r2SCAN run on CsSbF6 (R-3) finished: optical dielectric constant calculated with r2SCAN = 2.03